Computed values

PBEsol+U gives MgV$_2$O$_5$ (space group Cmcm, no. 63) (+3.38% shear, axes [001] and [100]) a theoretical band gap of 2.0 eV.
DFT-PBEsol gives Ni$_5$AuIn$_2$ (space group I4/mmm, no. 139) (same cell size and shape as CoNi$_5$In$_2$) a bulk modulus B$_0$ of 241 GPa.
DFT (LDA) gives Cr7Si (space group Pm-3) a bulk modulus B$_0$ of 285 GPa.
rVV10 predicts that C$_{10}$Br$_8$N$_2$ (space group P2$_1$/c, no. 14) (at p = 1 GPa) has a theoretical band gap of 2.0 eV.
MACE-MPA-0 (machine-learned potential) gives Al$_3$SbO$_7$ (space group R3m, no. 160) a bulk modulus B$_0$ of 131 GPa.
HSE06+D3(BJ) gives HfZrTi$_2$S$_4$Se$_4$ (space group C2/m, no. 12) (at p = 2 GPa) a volume per atom of 20 A^3/atom.
DFT (r2SCAN) gives BaCaNi$_2$Si$_2$ (space group P4mm, no. 99) a cell parameter a of 3.999 Å, a cell length c of 8.781 Å, a density of 4.151 g/cm³ and a nearest-neighbor distance averaged over all atoms of 2.587 Å.
DFT-PBEsol gives WPtNi$_6$ (space group P4/mmm, no. 123) a frequency of the lowest Γ-point optical mode (negative values denote imaginary frequencies) of 105.7 cm^-1.
HSEsol gives HfZr$_2$TiN$_4$ (space group Fmmm, no. 69) a theoretical band gap of 0.0 eV.
DFT (r2SCAN) gives Ba$_2$TiRuO$_6$ (space group I4/mmm, no. 139) a theoretical band gap of 0.0 eV.
DFT-PBEsol gives Sr4InSi3 (space group Pmm2) a DOS near E$_F$ (about ±0.2 eV) of 0.339 states/eV per atom.
rev-vdW-DF2 gives Zr$_2$Pt$_3$SSe$_9$ (space group Cm, no. 8) (remark: doubtful: the gap is so narrow that the bands may be inverted) an electron effective mass m* of 0.67 m0.
N12 predicts that PbSrPBr (space group R3m, no. 160) (remark: without LO-TO splitting) has a maximum zone-center phonon frequency (no LO-TO splitting) of 259 cm^-1.
DFT-PBEsol gives CaNiSi$_2$ (space group R-3m, no. 166) a ΔH$_f$ of -0.6 eV/atom.
DFT-PBEsol gives D022-Mn$_3$Ga (space group I4/mmm, no. 139) (remark: not the ground state) a theoretical band gap of 0.0 eV. Experimentally, it has a band gap of 0 eV (tetragonal DO22, a metal, no gap).
BEEF-vdW gives AlB2-type CrB2 (space group P6/mmm) (+1.5% biaxial strain in the (0001) plane) (remark: doubtful) an E$_{strained}$ − E$_{unstrained}$ of 6.393 meV per atom and a mean in-plane stress (negative in compression) of 8.704 GPa.